| Compound | Symmetry | Functional | Result |
|---|---|---|---|
| Ca₂Pt₄Ge₃Bi | No. 115 | r²SCAN | zz component of the Ca electric-field-gradient tensor in its principal axis system 1.02 ×10²¹ V/m²; η of the EFG at Ca 0.27; unsigned quadrupole coupling constant (QCC) of Ca 1.00 MHz; position of the highest-frequency peak in the calcium NQR spectrum 0.213 MHz; zz component of the Bi electric-field-gradient tensor in its principal axis system -33.1 ×10²¹ V/m²; η of the EFG at Bi 0.00 |
| Y2ScAuC | P4/mmm | r²SCAN | zz component of the Y electric-field-gradient tensor in its principal axis system -21.3 ×10²¹ V/m²; η of the EFG at Y 0.09; zz component of the Sc electric-field-gradient tensor in its principal axis system -15.8 ×10²¹ V/m²; η of the EFG at Sc 0.00; unsigned quadrupole coupling constant (QCC) of Sc 84.3 MHz; position of the highest-frequency peak in the scandium NQR spectrum 18.1 MHz |
| RbCuInBr6 | P1 | r²SCAN+U+rVV10 | zz component of the Rb electric-field-gradient tensor in its principal axis system -1.48 ×10²¹ V/m²; η of the EFG at Rb 1; unsigned quadrupole coupling constant (QCC) of Rb 4.77 MHz; position of the highest-frequency peak in the rubidium NQR spectrum 2.75 MHz; zz component of the Cu electric-field-gradient tensor in its principal axis system 14.1 ×10²¹ V/m²; η of the EFG at Cu 0.51 |
| Eu₃SbO₇ | No. 63 | r²SCAN | zz component of the Sb electric-field-gradient tensor in its principal axis system 13.1 ×10²¹ V/m²; η of the EFG at Sb 0.36; unsigned quadrupole coupling constant (QCC) of Sb 173 MHz; position of the highest-frequency peak in the antimony NQR spectrum 50.5 MHz |
| Co₂WAl | No. 123 | r²SCAN | zz component of the Al electric-field-gradient tensor in its principal axis system 0.06 ×10²¹ V/m²; η of the EFG at Al 0.00; unsigned quadrupole coupling constant (QCC) of Al 0.213 MHz; position of the highest-frequency peak in the aluminum NQR spectrum 0.064 MHz |
| CaIrTeO6 | P-31c | r²SCAN | zz component of the Ca electric-field-gradient tensor in its principal axis system -1.43 ×10²¹ V/m²; η of the EFG at Ca 0.78; unsigned quadrupole coupling constant (QCC) of Ca 1.41 MHz; position of the highest-frequency peak in the calcium NQR spectrum 0.283 MHz; zz component of the Te electric-field-gradient tensor in its principal axis system 10.1 ×10²¹ V/m²; η of the EFG at Te 0.08 |
| Nb₉Pt₄Ge | No. 140 | r²SCAN | zz component of the Ge electric-field-gradient tensor in its principal axis system 12.5 ×10²¹ V/m²; η of the EFG at Ge 0.00; unsigned quadrupole coupling constant (QCC) of Ge 59.5 MHz; position of the highest-frequency peak in the germanium NQR spectrum 9.91 MHz |
| Y₂ScSbO₇ | No. 74 | r²SCAN | zz component of the Sc electric-field-gradient tensor in its principal axis system 5.30 ×10²¹ V/m²; η of the EFG at Sc 0.39; unsigned quadrupole coupling constant (QCC) of Sc 28.2 MHz; position of the highest-frequency peak in the scandium NQR spectrum 5.95 MHz; zz component of the Sb electric-field-gradient tensor in its principal axis system 12.0 ×10²¹ V/m²; η of the EFG at Sb 0.37 |
| LaAu4Ga4 | P42/nmc | r²SCAN | zz component of the La electric-field-gradient tensor in its principal axis system -7.23 ×10²¹ V/m²; η of the EFG at La 0.00; unsigned quadrupole coupling constant (QCC) of La 36.0 MHz; position of the highest-frequency peak in the lanthanum NQR spectrum 7.72 MHz; zz component of the Ga electric-field-gradient tensor in its principal axis system 2.27 ×10²¹ V/m²; η of the EFG at Ga 0.33 |
| Pd3SnTe | Pmmn | r²SCAN+rVV10 | zz component of the Sn electric-field-gradient tensor in its principal axis system -6.96 ×10²¹ V/m²; η of the EFG at Sn 0.32; zz component of the Te electric-field-gradient tensor in its principal axis system -17.6 ×10²¹ V/m²; η of the EFG at Te 0.35 |
| BaInSe₂ | No. 14 | r²SCAN+rVV10 | zz component of the Ba electric-field-gradient tensor in its principal axis system 3.69 ×10²¹ V/m²; η of the EFG at Ba 0.73; unsigned quadrupole coupling constant (QCC) of Ba 21.1 MHz; position of the highest-frequency peak in the barium NQR spectrum 11.4 MHz; zz component of the In electric-field-gradient tensor in its principal axis system -7.17 ×10²¹ V/m²; η of the EFG at In 0.57 |
| SrGa2Al2 | I4/mmm | r²SCAN | zz component of the Sr electric-field-gradient tensor in its principal axis system 2.05 ×10²¹ V/m²; η of the EFG at Sr 0.00; unsigned quadrupole coupling constant (QCC) of Sr 15.1 MHz; position of the highest-frequency peak in the strontium NQR spectrum 2.52 MHz; zz component of the Ga electric-field-gradient tensor in its principal axis system 0.66 ×10²¹ V/m²; η of the EFG at Ga 0.00 |
| Sr₂Cu₅Au₁₂ | No. 166 | r²SCAN | zz component of the Sr electric-field-gradient tensor in its principal axis system 4.85 ×10²¹ V/m²; η of the EFG at Sr 0.00; unsigned quadrupole coupling constant (QCC) of Sr 35.8 MHz; position of the highest-frequency peak in the strontium NQR spectrum 5.96 MHz |
| TiMn₅Co₆ | No. 71 | r²SCAN | zz component of the Ti electric-field-gradient tensor in its principal axis system 0.14 ×10²¹ V/m²; η of the EFG at Ti 0.07; unsigned quadrupole coupling constant (QCC) of Ti 0.822 MHz; position of the highest-frequency peak in the titanium NQR spectrum 0.176 MHz |
| Sc2TaNbGe2 | P-4m2 | r²SCAN | zz component of the Sc electric-field-gradient tensor in its principal axis system -2.68 ×10²¹ V/m²; η of the EFG at Sc 0.03; unsigned quadrupole coupling constant (QCC) of Sc 14.3 MHz; position of the highest-frequency peak in the scandium NQR spectrum 3.06 MHz; zz component of the Ta electric-field-gradient tensor in its principal axis system 5.77 ×10²¹ V/m²; η of the EFG at Ta 0.00 |
| Rb₂PtI₂Br₄ | No. 139 | r²SCAN+rVV10 | zz component of the Rb electric-field-gradient tensor in its principal axis system 0.53 ×10²¹ V/m²; η of the EFG at Rb 0.00; unsigned quadrupole coupling constant (QCC) of Rb 1.72 MHz; position of the highest-frequency peak in the rubidium NQR spectrum 0.861 MHz; zz component of the I electric-field-gradient tensor in its principal axis system 81.5 ×10²¹ V/m²; η of the EFG at I 0.00 |
| RaAg₂GeS₄ | No. 121 | r²SCAN | zz component of the Ag electric-field-gradient tensor in its principal axis system 10.7 ×10²¹ V/m²; η of the EFG at Ag 0.00; zz component of the Ra electric-field-gradient tensor in its principal axis system -3.13 ×10²¹ V/m²; η of the EFG at Ra 0.00; zz component of the Ge electric-field-gradient tensor in its principal axis system 0.59 ×10²¹ V/m²; η of the EFG at Ge 0.00 |
| CuAuO₂ | No. 194 | r²SCAN | zz component of the Cu electric-field-gradient tensor in its principal axis system 0.65 ×10²¹ V/m²; η of the EFG at Cu 0.00; unsigned quadrupole coupling constant (QCC) of Cu 3.44 MHz; position of the highest-frequency peak in the copper NQR spectrum 1.72 MHz; zz component of the O electric-field-gradient tensor in its principal axis system 6.99 ×10²¹ V/m²; η of the EFG at O 0.00 |
| TlErF₄ | No. 63 | r²SCAN | zz component of the Tl electric-field-gradient tensor in its principal axis system 7.35 ×10²¹ V/m²; η of the EFG at Tl 0.01 |
| Tl₂AcScTe₄ | No. 10 | r²SCAN+rVV10 | zz component of the Sc electric-field-gradient tensor in its principal axis system -0.79 ×10²¹ V/m²; η of the EFG at Sc 0.90; unsigned quadrupole coupling constant (QCC) of Sc 4.18 MHz; position of the highest-frequency peak in the scandium NQR spectrum 0.817 MHz; zz component of the Ac electric-field-gradient tensor in its principal axis system -7.56 ×10²¹ V/m²; η of the EFG at Ac 0.54 |
| KPdPaSe₃ | No. 63 | r²SCAN+rVV10 | zz component of the K electric-field-gradient tensor in its principal axis system -0.52 ×10²¹ V/m²; η of the EFG at K 0.29; unsigned quadrupole coupling constant (QCC) of K 0.762 MHz; position of the highest-frequency peak in the potassium NQR spectrum 0.386 MHz |
| Sc₂Ni₃Rh | No. 166 | r²SCAN | zz component of the Sc electric-field-gradient tensor in its principal axis system 0.76 ×10²¹ V/m²; η of the EFG at Sc 0.00; unsigned quadrupole coupling constant (QCC) of Sc 4.02 MHz; position of the highest-frequency peak in the scandium NQR spectrum 0.862 MHz; zz component of the Ni electric-field-gradient tensor in its principal axis system -3.39 ×10²¹ V/m²; η of the EFG at Ni 0.28 |
| La₂NiPt₃In₂ | No. 156 | r²SCAN | zz component of the Ni electric-field-gradient tensor in its principal axis system 2.09 ×10²¹ V/m²; η of the EFG at Ni 0.00; unsigned quadrupole coupling constant (QCC) of Ni 8.17 MHz; position of the highest-frequency peak in the nickel NQR spectrum 4.09 MHz |
| Y₂NbRuSi₂ | No. 115 | r²SCAN | zz component of the Ru electric-field-gradient tensor in its principal axis system 5.06 ×10²¹ V/m²; η of the EFG at Ru 0.00; unsigned quadrupole coupling constant (QCC) of Ru 56.3 MHz; position of the highest-frequency peak in the ruthenium NQR spectrum 16.9 MHz; zz component of the Si electric-field-gradient tensor in its principal axis system 1.99 ×10²¹ V/m²; η of the EFG at Si 0.68 |